Calculated properties

rock-salt zirconium monosulfide (Fm-3m, #225) was studied in r2SCAN+rVV10, where its formation energy equals -1.61 eV per atom.
Rb2Ge2O3 (R-3m) was studied in HSE, where its formation energy equals -1.42 eV per atom.
NbO(PO4) (P4/nmm) was studied in r²SCAN, where its formation energy equals -2.69 eV per atom.
Pt4Ag4Hg (I4/mmm) was studied in r²SCAN, where its formation energy equals -0.02 eV per atom.